Calculated properties

Task: estimate the r²SCAN's harmonic phonons result for RbAgF2 (space group Cmcm).
Answer: zero-point shift of the gap at a fixed lattice, with r2SCAN's phonons -296 meV and shift of the gap at 300 K at a fixed lattice, with r2SCAN's phonons -451 meV